{"formula": "aqueous Si(NH₂)₃-N(CH₃)SiH₃ + HF + H₃O⁺ reaction (Si–N cleavage, SiCN cluster model)", "case": "3 further explicit waters, etchant at 1 mol/L, its parts already together, associative path", "xc": "PBE0-D3(BJ)/SMD//B3LYP-D4", "remark": "this method missed its lab check; in ωB97M-V/SMD it lies below a neighboring minimum, so is no barrier from that side", "free energy ΔG at 25 °C of transition state 5 (transfer of hydrogen) relative to the free reactants [kJ mol⁻¹]": -121.8}
{"formula": "aqueous SiF₃-Ge(GeH₃)₃ + OH⁻ reaction (Si–Ge cleavage, SiGe cluster model)", "case": "3 further explicit waters, etchant at 1 mol/L, associative path", "xc": "PBE0-D3(BJ)/SMD//B3LYP-D4", "remark": "this method missed its lab check; in ωB97M-V/SMD it lies below a neighboring minimum, so is no barrier from that side", "free energy ΔG at 25 °C of transition state 5 (transfer of hydrogen) relative to the free reactants [kJ mol⁻¹]": -46.6}